First-principles data

crystal & symmetry & system & functional & remark & result & lab value \\
\hline
MgGeAs2 & I-42d & Bi substituting for As, 1 in 16 & r²SCAN & - & computed max. energy gap near E$_{F}$ 1.018 eV; computed HOMO-LUMO gap 1.018 eV & - \\
Cu2 Y1 Zn1 & Pnma & (100) facet, d$_{slab}$ = 10.2 Å & HSE12+SOC & - & density of states within about 0.2 eV of the Fermi energy 0.285 states/eV per atom & - \\
B1 C1 Co1 Zr1 & P4/nmm & (100) facet, d$_{slab}$ = 8.4 Å & HSE & doubtful: it includes the strain energy of another functional's geometry & surface energy per unit area 3.0 J m⁻² & - \\
Hf3Si2 & P4/mbm & Pt substituting for Si, 1 in 12 & r²SCAN & - & a 7.013 Å; lattice constant c 3.670 Å; average nearest-neighbor distance at the 9-coordinate dopant site 2.769 Å; volume change per atom 0.901 % & - \\
Ru1 Sb1 & Pnma & (010) facet, d$_{slab}$ = 7.6 Å & PET-OMat-S (machine-learned potential) & - & surface energy per unit area 1.4 J m⁻² & - \\
Pd7 V5 & C2/m & (100) facet, d$_{slab}$ = 12.2 Å & optB88-vdW & doubtful: it includes the strain energy of another functional's geometry & surface energy per unit area 2.3 J m⁻² & - \\
Au1 Ca2 Ga1 & P4/mmm & - & GGA-PBEsol & - & density of states within about 0.4 eV of the Fermi energy 0.562 states/eV per atom & - \\
Se2 Te1 & C2 & 2D sheet, 1 monolayer & r2SCAN+D3(BJ) & - & energy of cleavage 0.4 J m⁻² & - \\
Pd2 S1 Se1 Te2 & P3m1 & 2D sheet, 1 monolayer & HISS & - & computed E$_{g}$ 0.0 eV & - \\
As2 Cs1 Na1 Pt1 & Cmcm & - & GGA-PBEsol & - & computed E$_{g}$ 0.4 eV & - \\
Al1 Ga3 In4 Zr8 & I4/mmm & - & PET-MAD-S 1.6 (machine-learned potential) & - & volume 20 Å^3/atom & - \\
α-cristobalite silica & P4$_{1}$2$_{1}$2 & (001) facet, d$_{slab}$ = 8.8 Å & GGA-PBEsol & - & valence band maximum below the vacuum level 8.1 eV & SiO2 (amorphous): ionisation energy 9.4 eV \\